Computed values

formula; case; functional; remark; energy gained by binding H, relative to interstitial H 5.4 Å into a-SiO2, for E_F at the Si0.5Ge0.5 valence-band edge [eV]; E_b,H (positive if bound) w.r.t. interstitial H 5.4 Å into amorphous SiO2 at E_F = Si0.5Ge0.5 mid-gap [eV]; H dissociation energy to an interstitial site 5.4 Å into a-SiO2, E_F at the Si0.5Ge0.5 CBM (positive if bound) [eV]
an O dangling bond (backed by one Si) with added H near the interface of SiO2 on Si0.5Ge0.5(001) strained to Si; 5.5 Å into the amorphous SiO2 from interface 1; r²SCAN; "one site in one model; a lower structure may be missing; the same calculation in HSE06 missed its lab check"; 3.76; 3.62; 3.20